First-principles data

orthorhombic ruthenium ditelluride | Boltzmann transport at a constant relaxation time (r²SCAN's bands fitted to HSE06's, with spin-orbit coupling) | peak thermoelectric power factor (PF) for electrons at 600 K with a constant relaxation time of 10 fs: 84.2 μW/(cm K²) | best-axis power factor S²σ at optimal electron doping at 600 K for a relaxation time of 10 fs: 99.3 μW/(cm K²) | power factor S²σ at optimal hole doping at 600 K for a relaxation time of 10 fs: 12.7 μW/(cm K²) | peak thermoelectric power factor (PF) for holes along the most favourable axis at 600 K with a constant relaxation time of 10 fs: 15.2 μW/(cm K²) | electron conductivity effective mass at n = 10²¹ cm⁻³ and 600 K: 0.89 m₀ | Seebeck coefficient at 600 K and an electron concentration of 10²¹ cm⁻³ in the constant relaxation time approximation: -163 μV K⁻¹